{"formula": "gupeiite (Fe3Si)", "case": "element: Fe", "xc": "r2SCAN, calibrated", "Fe-57 chemical isomer shift [mm/s]": 0.17}